Computed values

SrTi2SnO6 (space group P4/mmm, no. 123) was studied in r²SCAN, where its energy of formation equals -2.90 eV per atom. Zr3Si2 (space group P4/mbm, no. 127) was studied in PET-OMat-S (machine-learned potential), where its energy of formation equals -0.89 eV per atom. Experiment gives it a formation enthalpy of -92 kcal/mol (tetragonal). Within r²SCAN, MgHg4O5 (space group R3m, no. 160) (remark: doubtful: it includes the strain energy of another functional's geometry) is found to have an energy of formation of -0.72 eV per atom. Y3AlO6 (space group Cm, no. 8) was studied in MACE-MPA-0 (machine-learned potential), where its energy of formation equals -3.45 eV per atom. Within GGA-PBEsol, SnC8Si (space group Cm, no. 8) is found to have an energy of formation of 0.74 eV per atom. Hf2TiCN2 (space group P-3m1, no. 164) was studied in GGA-PBE, where its energy of formation equals -1.50 eV per atom. Zr3Ge3N8 (space group R3) was studied in BLYP (remark: doubtful: it includes the strain energy of another functional's geometry), where its energy of formation equals -0.74 eV per atom. Within GGA-PBEsol, TiAlO3 (space group R3c, no. 161) is found to have an energy of formation of -2.95 eV per atom. Within GGA-PBE, NaSnFBr2 (space group P4/mmm, no. 123) is found to have an energy of formation of -1.44 eV per atom. GeBiSb3Te7 (space group P3m1, no. 156) was studied in rev-vdW-DF2, where its energy of formation equals -0.14 eV per atom. Ga2InN3 (space group P-3m1, no. 164) was studied in DFT-LDA, where its energy of formation equals -0.19 eV per atom. Pt2Ni2GeSi3 (space group Pm, no. 6) was studied in revPBE (remark: doubtful: it includes the strain energy of another functional's geometry), where its energy of formation equals -0.50 eV per atom.